First-principles data

Within r²SCAN, LaAu3Zn (Pnma) is found to have an average net Bader charge per La atom of 1.69 e, an average net Bader charge per Au atom of -0.68 e and an average net Bader charge per Zn atom of 0.34 e.
Within r²SCAN, RhIr5Al6 (Cmmm) is found to have a color coordinate L* of 72, an a* value of 1, a colour coordinate b* of 5 and a CIELAB chroma of 5.
Within r²SCAN, CuGe13Si17P (Pm) is found to have a V/N of 20.9 Å3/atom.
Within r²SCAN, Sc5O6 (C2/m) is found to have a per-atom electron population of the occupied Sc(3d) states of 1.5, a centre of gravity of the occupied Sc 3d states with respect to the Fermi energy of -4.72 eV, a per-atom electron population of the occupied O(2p) states of 5.0 and a centre of gravity of the occupied O 2p states with respect to the Fermi energy of -6.63 eV.
Within r²SCAN+rVV10, La2YAs3 (P-3m1) is found to have an average net Bader charge per La atom of 1.67 e, an average net Bader charge per Y atom of 1.84 e and an average net Bader charge per As atom of -1.72 e.
Ca5Au2Bi (I4/mcm) was studied in r²SCAN, where its DOS at EF with SOC equals 0.57 per eV per atom.
Within r²SCAN+rVV10, AuInSnSe3 (Cmcm) is found to have a bulk modulus K of 47 GPa.
TlNpO2(CO3) (P63/mmc) was studied in r²SCAN, where its distance between the nearest carbon and oxygen atoms equals 1.28 angstrom, its distance between the nearest neptunium and oxygen atoms equals 1.82 angstrom and its distance between the nearest thallium and oxygen atoms equals 3.08 angstrom.
La2Pd4Ga3 (Cmce) was studied in r²SCAN, where its Vzz(La) equals 4.84 ×10²¹ V/m², its (Vxx − Vyy)/Vzz at the La site equals 0.63, its modulus of the lanthanum nuclear quadrupole coupling e²Qq/h equals 24.1 MHz and its La NQR frequency ν_NQR (highest line) equals 4.94 MHz.
Ba9S2Br14 (P-3) was studied in r²SCAN+rVV10, where its V/N equals 39.3 Å3/atom.
Pd2CuAgAu4 (P4/mmm) was studied in r²SCAN, where its V/N equals 16.1 Å3/atom.
Within r²SCAN, NbVMn (Imma) is found to have a Drude plasma frequency of 2.48 eV, an rms band velocity at the Fermi level of 2.45 ×10⁵ m/s, a product of electrical resistivity ρ and carrier mean free path λ of 20.7 ×10⁻¹⁶ Ω m², a plasma frequency along the direction where it is lowest of 2.20 eV, a maximum Drude plasma frequency of 2.66 eV and a ρλ product along the best axis of 18.6 ×10⁻¹⁶ Ω m².
Er4Rh7Ge6 (Im-3m) was studied in r²SCAN, where its V/N equals 16.8 Å3/atom.
perovskite CeLuO3 was studied in HSE06, where its max abs(m) in Ce atomic spheres equals 0.93 μB.
Within r²SCAN, Ta3W2Ir (P4/mmm) is found to have a distance between the nearest tantalum and tungsten atoms of 2.76 angstrom and a distance between the nearest tantalum and iridium atoms of 2.79 angstrom.
Within r²SCAN+U, Sr2VMoO6 (Cmmm) is found to have a net spin moment of 0.00 μB per atom.
La2Cu3InGa4 (P-4m2) was studied in r²SCAN, where its color coordinate L* equals 77, its a* value equals 1, its colour coordinate b* equals 1 and its CIELAB chroma equals 2.
Within r²SCAN+rVV10, Sr2PdSb2 (C2/m) is found to have a formation energy per atom of -1.03 eV atom⁻¹.
Within r²SCAN, BaMgGe (P4/nmm) is found to have a worst-axis ρ0λ of 302 ×10⁻¹⁶ Ω m².
Within r²SCAN, Ba2RhIrIn4 (Amm2) is found to have a reflectance (λ = 450 nm) of 44 %, a reflectance (λ = 550 nm) of 49 %, a reflectance (λ = 633 nm) of 54 % and a reflectance (λ = 650 nm) of 56 %.
Within r²SCAN, DyHo2YN4 (P2/m) is found to have a formation energy per atom of -2.01 eV atom⁻¹.
Within r²SCAN, SrCa3Ir (C2/m) is found to have a Drude plasma frequency of 2.63 eV, an rms band velocity at the Fermi level of 4.23 ×10⁵ m/s, a product of electrical resistivity ρ and carrier mean free path λ of 31.0 ×10⁻¹⁶ Ω m², a plasma frequency along the direction where it is lowest of 2.44 eV, a maximum Drude plasma frequency of 2.95 eV and a ρλ product along the best axis of 24.6 ×10⁻¹⁶ Ω m².
CaBiCoO5 (P21/c) was studied in r²SCAN+U, where its average net Bader charge per Ca atom equals 1.64 e, its average net Bader charge per Bi atom equals 2.54 e, its average net Bader charge per Co atom equals 1.68 e and its average net Bader charge per O atom equals -1.17 e.
Pb2HgO2Br2 (C2/m) was studied in r²SCAN+rVV10 shifted to the HSE06 gap, where its static refractive index n(0) equals 2.32, its electronic contribution to the dielectric constant equals 5.38, its refractive index n (λ = 589 nm) equals 2.44, its zero-frequency electronic birefringence Δn(0) equals 0.106, its birefringence at 589 nm equals 0.124 and its Abbe number equals 15.